Calculated properties

antipolar orthorhombic (Pbca) HfO2 doped with 3.12 cat.% Ba, charge-compensated by oxygen vacancies on 1.56% of the O sites, on a (001) polar-phase template at +3% epitaxial strain, in its own energetically favored orientation, one Hf31BaO63 quasirandom configuration; r2SCAN+rVV10; effective coordination number of Ba 7.4; mean bond length of Ba 2.656 Å; effective coordination number of Hf 6.6; mean bond length of Hf 2.147 Å; effective coordination number of O 3.3; mean bond length of O 2.145 Å
Ag at the Σ3 (112)[1-10] twin (coherent, symmetric tilt) in bcc Mo, occupying Mo lattice sites, 1.37 solutes per nm²; r2SCAN meta-GGA; shortest Ag-Mo distance 2.71 Å; Bader charge of the Ag solute -0.63 e; expansion normal to the boundary, relative to the clean one 0.01 Å
H_i near the HfO2/SiO2/Si0.5Ge0.5(001) interface (Si0.5Ge0.5 strained to Si), 6.7 Å into the Si0.5Ge0.5 from interface 1, the upper (001) face of Si0.5Ge0.5 against SiO2, bonded to 1 Ge + 1 Si at charge +1, bonded to 1 Si at charge -1; HISS (remark: one site in one model; shallow levels aren't counted; includes a wider rearrangement of the stack; its depth differs with its charge); stable charge with the Fermi level at the VBM of Si0.5Ge0.5 1 e; stable charge with the Fermi level at the CBM of Si0.5Ge0.5 -1 e
Re (rhenium) [P63/mmc], tungsten diffusion via vacancies, Re-site substitutional–vacancy pair, vacancy also on the Re site; RPBE on r2SCAN geometries (remark: the same calculation in r2SCAN missed its lab check on differences between solutes); activation energy of diffusion with equilibrium vacancies 4.65 eV; activation energy of diffusion at a fixed vacancy concentration 1.52 eV
Ni solute at the Σ9(114)[1-10] STGB in bcc W, on the W site under the strongest compression, 1 solute/0.85 nm²; r2SCAN meta-GGA (remark: this method missed its lab check); segregation energy from a substitutional site in bulk W (negative if bound) -1.69 eV
shorted FeCAP made of (111)-oriented Pca21 HfO2 and (0001)-oriented, nitrogen-terminated MoN electrodes, 6 cation planes thick, NiAs-type MoN strained to fit the film, abrupt single-domain model, polarization counted from cubic fluorite, at the interface that the polarization points toward; r2SCAN+rVV10 (remark: not checked against measurements; the electrode is strained by up to 5.9%; an electrode reconstructed); distance from the film's outermost cations to the electrode's first plane 2.16 Å; buckling of the electrode's first plane 0.18 Å; Bader charge of the nearer half of the electrode -3.43 e/nm²; mean Bader charge of the film's outermost O -1.06 e; greatest height of the film's O beyond its outermost cations 0.91 Å
reaction (EtCp)* → cyclo[C(CHCH3)CHCHCHCH]* + H* on Al/Co-terminated CoAl(110); r2SCAN+rVV10//rev-vdW-DF2 (remark: not checked against measurements; the slab's lower magnetic state isn't used); reaction energy (each species adsorbed separately) -0.66 eV
the gas-phase reaction Hf(NMe2)(OMe)3 → HfH(OMe)3 + MeN=CH2; transition-state theory on PBE0-D3(BJ) (remark: not checked against measurements; the saddle lies below the separated products); log10 of the high-pressure rate constant in s⁻¹ (200 °C) -7.9; log10 of the high-pressure rate constant in s⁻¹ (300 °C) -4.3; log10 of the high-pressure rate constant in s⁻¹ (400 °C) -1.8